Simulation summary

According to PBEsol, B₆P (R3̄m) (5 GPa) has a wavenumber of the lowest-lying optical phonon at the Brillouin zone centre (negative if imaginary) of 323.9 cm⁻¹, a mean κ_lat (T = 300 K) of 217.8 W/(m·K), a lattice thermal conductivity κ_⊥ (normal to c) at 300 K of 230.4 W/(m·K), a lattice contribution to the c-axis thermal conductivity at 300 K of 192.6 W/(m·K) and a lattice thermal conductivity (κ_xx + κ_yy + κ_zz)/3 at 300 K with one isotope per element of 246.0 W/(m·K). Experiment gives B6P (R-3m) at ambient pressure a thermal conductivity of 0.38 W/(cm K), or 38 W/(m K) (polycrystal, 298 K, impure oligocrystalline sample). Experiment gives B6P (rhombohedral, R-3m) at ambient pressure a thermal conductivity of 0.38 W/(cm K).